Simulation summary

When a freestanding 1.09 nm (112) film of NbP (niobium phosphide) [No. 109] (10 atomic layers, unlike faces with the top one Nb-terminated, with 3.4 N atoms/nm² adsorbed in an ordered layer on the top face) is calculated with PBEsol on rescaled r²SCAN geometries (remark: not checked against measurements), the adsorption energy per N atom (against ½ N2, negative if bound, without zero-point energy) is -1.03 eV.